Calculated properties

According to HSE06, Pd15P2 (No. 148) (geometry optimized at the r²SCAN level) has a resistivity–mean free path product for transport along a, constant-λ approximation of 22.4 ×10⁻¹⁶ Ω m², a resistivity–mean free path product for transport along c, constant-λ approximation of 24.9 ×10⁻¹⁶ Ω m² and a ρ·λ (constant-MFP model, with ρ taken as 3/Tr σ) of 23.2 ×10⁻¹⁶ Ω m².
According to PW6B95-D3(BJ)//ωB97X-D3(BJ), an intermediate in the gas-phase ligand-exchange reaction MoCl5 + AlI3 → MoCl4I + AlClI2 (doublet, with both the old and the new bonds) (remark: not checked against measurements) has an enthalpy relative to the separated reactants at 298 K of -107.4 kJ mol⁻¹.
At the HISS level, S substituting for O in monoclinic hafnium oxide (3-coordinate O site, mean O–Hf bond length 2.08 Å, spin-only moments 1 μB (charge +1) and 0 μB (charge 0)) (remark: it has rearranged away from the named sites; one charge is never the lowest (negative U); the host also self-traps holes; such barriers missed their lab check, and real ones can be far lower) shows an E_b,p (classical, CC diagram, q = 0 before capture) of 0.35 eV and a Marcus barrier for hole capture in charge state 0 of 0.08 eV.
At the HSE06-D3(BJ)//r2SCAN+rVV10 level, the etch step (*O)3Hf(OH) + HCl(g) → (*O)3HfCl + H2O(g) (HCl replacing OH; Hf in place of the reacting Si atom) on (101) surface of α-cristobalite SiO2 with a single-silanol density of 4.9 nm⁻² (in-plane cell area of 1.63 nm²) (remark: r2SCAN+rVV10 missed its lab check on barriers; a higher saddle may lie on the way; the saddle covers only a later part of the step; the saddle covers only part of the step) shows a backward activation energy E_a,b (adsorbed products as reference) of 0.11 eV.
At the LAK + Boltzmann transport with a constant relaxation time level, K2Ni12As7 (No. 174) (geometry optimized at the r²SCAN level) (remark: the same calculation in r2SCAN missed its lab check on Hall coefficients for a constant mean free path; the mean Hall coefficient's sign depends on the scattering that is assumed; so anisotropic that a polycrystal's value can lie far from the mean) shows an ordinary low-field Hall coefficient R_H for B ∥ a at 295 K (negative for electrons) of -2.23 ×10⁻¹⁰ m³/C, an initial slope dρ_H/dB of the ordinary Hall resistivity at 295 K for B ∥ c (negative if electron-like) of 6.18 ×10⁻¹⁰ m³/C and an ordinary ⟨R_H⟩ (295 K, B → 0, orientation average) of 0.574 ×10⁻¹⁰ m³/C.
According to PW6B95-D3(BJ)//ωB97X-D3(BJ), an intermediate of the gas-phase ligand exchange Cu(acac)2 + AlH3 → CuH(acac) + AlH2(acac) (doublet, with both the old and the new bonds; acac: acetylacetonate) (remark: not checked against measurements) has an enthalpy relative to the separated reactants at 298 K of -128.1 kJ mol⁻¹.
According to r2SCAN ΔSCF, an O atom (neighbours Ga at 1.84 Å (which has 3 O), Zn at 1.96 Å (4 O), In at 2.07 Å (6 O); 3.0 Å from the defect) at an O vacancy (charge 0; the missing O was bonded to 1 Ga and 2 Zn; nearest metals Zn at 1.5 Å, Ga at 1.6 Å, Zn at 1.8 Å, Zn at 3.4 Å and In at 3.6 Å) in amorphous In-Ga-Zn oxide (In:Ga:Zn = 1:1:4) (remark: not checked against measurements; a learned potential made the glass) has an O 1s XPS binding energy shift vs. the mean over O atoms in the defect-free film of -0.54 eV.
At the PBEsol ΔSCF on r2SCAN+rVV10 geometries level, a surface Al atom (bonded to 6 Ru and 3 Al, and to O of the adsorbate; 0.1 Å above the adsorbate-free surface's top heavy atom) beside intact adsorbed HCHO on bare RuAl(110) (coverage 1.00 per nm²) (remark: its lab check passed, but had no case like this) shows an Al 2p3/2 binding energy shift relative to the substrate peak of 0.62 eV.
At the r2SCAN level, a Zn atom (bonded to 4 O; 2.98 Å from the defect) at interstitial H (charge -1; as H on metal; nearest metals In at 1.9 Å, In at 1.9 Å, Ga at 2.7 Å, Zn at 3.0 Å and Zn at 3.0 Å) in amorphous In-Ga-Zn oxide (In:Ga:Zn = 3:1:1) (remark: such values missed their lab check; a learned potential made the glass; usually not the lowest form at this charge; includes a lasting rearrangement of the glass; the sign means little, as η is near 1) shows a QCC C_Q for Zn-67 of -25.2 MHz and a quadrupolar asymmetry of 0.98.
According to PBEsol ΔSCF on r2SCAN+rVV10 geometries, a Ta atom (in C10H31N5Ta; bonded to 5 N, and to O of the surface) of reacted Ta(NMe2)5 (turned into C10H31N5Ta (with H from the slab, on Ga and O)) on amorphous InGaZnO4 with a surface OH density of 6.9 nm⁻² (adsorbed at an areal density of 0.86/nm²) (remark: its lab check passed, but had no case like this; one small patch, and a learned potential made the glass; the surface is metastable, as it has a lower form; its calibration, in a metal, may not carry over; other products may be lower; less sure for a transition metal in a compound) has a binding energy E_b of the tantalum 4f7/2 level with respect to the vacuum level of the surface without adsorbates (calibrated to one measured line) of 29.46 eV.
At the r2SCAN level, Ga on Al's site next to interstitial O in α-Al2O3 (R-3c) (charge 0, C1 symmetry, atom: the defect's O, with 1 O and 2 Al as neighbours) shows a highest single-atom vibrational wavenumber with all other atoms frozen of 763 cm⁻¹, a ν̃_E (intermediate-stiffness axis, all other atoms fixed) of 541 cm⁻¹ and an Einstein wavenumber along the softest principal axis (all other atoms fixed) of 430 cm⁻¹.
At the HSE06 level, interstitial C neighboring a substitutional Pt impurity in silicon (charge +1, spin 1/2, about Cs symmetry, nucleus: Si with 1 C at 1.84 Å, 3 Si at 2.33 to 2.44 Å and 1 Pt at 2.68 Å, 1.84 Å from the atom with the most spin) (remark: the isotropic part lacks core polarization) shows a weakest principal silicon-29 hyperfine coupling of 29.2 MHz, a median-magnitude eigenvalue of A(²⁹Si) of 30.1 MHz and a silicon-29 hyperfine interaction along the principal axis of strongest coupling of 31.6 MHz.